{"compound": "Hg4GeSTe4", "space_group": "I4mm", "method": "optB88-vdW", "average DOS within approximately ±0.2 eV of the Fermi level [states/eV per atom]": 0.375}